Simulation summary

formula & space group & system & functional & remark & average Fermi velocity [×10⁵ m/s] \\
\hline
β-WB & - & r²SCAN meta-GGA geometry, axes labelled b, a, c from longest to shortest & r²SCAN + spin-orbit coupling & - & 7.79 \\
LaNiSn & Pnma & r2SCAN-optimized geometry with lattice parameters b < c < a & LAK & - & 3.30 \\
delta-ZrH$_2$ & Fm-3m & DFT-r2SCAN optimised crystal structure & r²SCAN & the lattice has imaginary phonons at 295 K in one or more functionals & 2.90 \\
Li$_2$Si & R-3m & DFT-r2SCAN optimised crystal structure & HSE06 & - & 9.03 \\
NaBi & P4/mmm & r2SCAN structure & PBEsol & without dispersion, so weakly bound layers or chains may lie too far apart; the lattice has imaginary phonons at 295 K in one or more functionals & 13.2 \\
SrRu$_2$P$_2$ & I4/mmm & DFT-r2SCAN optimised crystal structure & r²SCAN & - & 6.01 \\
LaAuSn & P6$_3$mc & DFT-r2SCAN optimised crystal structure & r²SCAN + spin-orbit coupling & its Fermi surface is small, so slight doping could change this greatly & 3.71 \\
Bi4I & C2/m & r2SCAN structure, axes b < c < a & r²SCAN + spin-orbit coupling & without dispersion, so weakly bound layers or chains may lie too far apart & 4.18 \\
NaCl-type LaSe & - & DFT-r2SCAN optimised crystal structure & LAK & without dispersion, so weakly bound layers or chains may lie too far apart & 7.71 \\
ScPt2In & Fm-3m & r2SCAN structure & LAK & the lattice has imaginary phonons at 295 K in one or more functionals & 8.40 \\
La$_3$PbC & Pm-3m & DFT-r2SCAN optimised crystal structure & PBEsol & - & 4.07 \\
marcasite-type NiSb$_2$ & - & r²SCAN meta-GGA geometry, axes labelled b, a, c from longest to shortest & HSE06 & - & 8.38 \\
Cu$_4$Al & P2$_1$3 & DFT-r2SCAN optimised crystal structure & LAK & - & 5.55 \\
LaNiGa & P2$_1$/c & r2SCAN-relaxed structure, a < b < c & r²SCAN + spin-orbit coupling & - & 2.96 \\
Ta$_2$Se$_8$I & I422 & DFT-r2SCAN optimised crystal structure & r²SCAN + spin-orbit coupling & without dispersion, so weakly bound layers or chains may lie too far apart & 5.25 \\
LuRu3B2 & P6/mmm & r2SCAN structure & r²SCAN + spin-orbit coupling & - & 4.42 \\
LaIr$_2$B$_2$C & I4/mmm & DFT-r2SCAN optimised crystal structure & r²SCAN & - & 5.96 \\
TaNiTe$_2$ & Pmna & crystal structure from r²SCAN, lattice constants ordered c < b < a & PBEsol & without dispersion, so weakly bound layers or chains may lie too far apart & 2.89 \\
Ba3Rh4Ge16 & I4/mmm & r2SCAN structure & r²SCAN + spin-orbit coupling & - & 4.02 \\
BaNi$_2$Si$_2$ & Cmcm & r2SCAN-relaxed structure, b < a < c & HSE06 & - & 6.29 \\
PtSn$_4$ & Ccce & r²SCAN meta-GGA geometry, axes labelled b, a, c from longest to shortest & HSE06 & - & 7.83 \\
NbTe4 & P4/mcc & r2SCAN structure & HSE06 & without dispersion, so weakly bound layers or chains may lie too far apart & 5.78 \\
Y$_2$RhSi$_3$ & P6$_3$/mmc & DFT-r2SCAN optimised crystal structure & LAK & - & 5.15 \\
Hf$_3$Te$_2$ & I4/mmm & DFT-r2SCAN optimised crystal structure & HSE06 & without dispersion, so weakly bound layers or chains may lie too far apart & 6.09 \\
La$_3$TlC & Pm-3m & DFT-r2SCAN optimised crystal structure & PBEsol & - & 3.64 \\
rock-salt ScAs & Fm-3m & r2SCAN structure & LAK & - & 7.12 \\
LaAu2Si2 & I4/mmm & r2SCAN structure & HSE06 & - & 9.75 \\
α-Al & - & DFT-r2SCAN optimised crystal structure & PBEsol & - & 15.9 \\
BaNi$_2$Ge$_2$ & I4/mmm & DFT-r2SCAN optimised crystal structure & HSE06 & - & 7.48 \\
SrPdIn & Pnma & r2SCAN-relaxed structure, b < a < c & r²SCAN + spin-orbit coupling & - & 5.71 \\
Lu$_5$Tl$_3$ & P6$_3$/mcm & DFT-r2SCAN optimised crystal structure & PBEsol & - & 1.96 \\
YRu$_2$P$_2$ & I4/mmm & DFT-r2SCAN optimised crystal structure & r²SCAN & - & 6.09 \\